First-principles data

DFT-HSE06 predicts that SbTi3(101) surface [I4/mcm, No. 140] (7.0 Å film) has a theoretical band gap of 0.00 eV. Measurements on bulk SbTi3 (phase not stated) find a band gap of 0 eV (a metal, no gap).
r2SCAN+D3(BJ) gives scandium(III) sulfide(001) surface [Fddd, No. 70] (5.5 Å film) a theoretical band gap of 1.86 eV. When bulk Sc2S3 (Fddd) is measured, the band gap is 2.8 eV.